{"compound": "Y2PdAs2", "space_group": "P63mc", "method": "v2-sregTM", "DOS near E_F (about ±0.2 eV) [states/eV per atom]": 0.225}
{"compound": "ordered GaSi0.5Ge0.5O3", "space_group": "P31m", "method": "hybrid DFT (HSE06)", "m_e* [m0]": 0.32}
{"compound": "Ba8AuN2", "space_group": "C2/m", "system": "Sr_Ba (6-fold site), 4.17% Sr", "method": "DFT (PBEsol)", "DOS near E_F (about ±0.4 eV) [states/eV per atom]": 0.914}
{"compound": "MgVI4", "space_group": "R-3m", "system": "Ba_Mg, 1 in 4", "method": "DFT-LDA", "net spin magnetization integrated over the cell [μB]": 12, "max. atomic spin moment m_s [μB]": 2.574}
{"compound": "Ti5Zn4Ga", "space_group": "P4/mmm", "method": "DFT (PBEsol)", "volume per atom [Å3/atom]": 15}
{"compound": "In2GaBAs4", "space_group": "Pmm2", "system": "S_As (next to 2 B), 1 in 16", "method": "PBEsol+D3", "remark": "doubtful: the moment doesn't fit the electron count, so bands are partly filled on this k-mesh", "net spin magnetization integrated over the cell [μB]": 0.748, "max. atomic spin moment m_s [μB]": 0.394}
{"compound": "ZrAuZn4", "space_group": "P6/mmm", "system": "neutral Zr vacancy, 36-atom cell, from the pure elements", "method": "DFT (PBEsol)", "formation enthalpy [eV]": 2.3}
{"compound": "TiMoReS6", "space_group": "Cm", "system": "sheet, 1 layer", "method": "HSEsol", "calculated energy gap [eV]": 0.0}
{"compound": "La4Bi3Te", "space_group": "I4/mmm", "system": "Fe substituting for Bi (site 1 of 2), 1 in 12", "method": "DFT (r2SCAN)", "energy of substitution [eV]": 5.0}
{"compound": "MgTi2O4 spinel", "space_group": "Fd-3m", "system": "Ni_Ti, 12.5% Ni", "method": "HSE12", "DOS near E_F (about ±0.4 eV) [states/eV per atom]": 0.062, "spin polarization near the Fermi level [%]": 100, "net spin magnetization integrated over the cell [μB]": 4, "max. atomic spin moment m_s [μB]": 1.757}
{"compound": "(100)-oriented ramsdellite titanium(IV) oxide surface", "space_group": "Pnma", "system": "14.1 Å film", "method": "hybrid DFT (HSE06)", "conduction band minimum below the vacuum level [eV]": 4.8, "measured": "TiO2 (phase not stated): electron affinity = 4.2 eV (approximate, solar cell photoanode)"}
{"compound": "TiNi2Al5", "space_group": "I4/mmm", "method": "DFT (PBEsol)", "DOS near E_F (about ±0.4 eV) [states/eV per atom]": 0.327}
{"compound": "Ga5As4Sb", "space_group": "I-4", "system": "Pb substituting for Ga (next to 4 As), 1 in 20", "method": "DFT-LDA", "remark": "doubtful: it includes the strain energy of another functional's geometry", "energy of substitution [eV]": 1.4}
{"compound": "Ta3Mn", "space_group": "Pm-3n", "system": "neutral Mn-on-Ta antisite, 32-atom cell", "method": "DFT (r2SCAN)", "mean outward displacement of first-shell atoms from the defect site [angstrom]": -0.037, "maximum host-atom displacement [angstrom]": 0.140}
{"compound": "ordered TiPtS1.5Se2.5", "space_group": "Pm", "system": "Cl_S (site 3 of 3), 8.33% Cl", "method": "r2SCAN+D3(BJ)", "DOS near E_F (about ±0.4 eV) [states/eV per atom]": 0.340}
{"compound": "SnGeSi4", "space_group": "P3m1", "method": "DFT (r2SCAN)", "DOS near E_F (about ±0.4 eV) [states/eV per atom]": 0.064}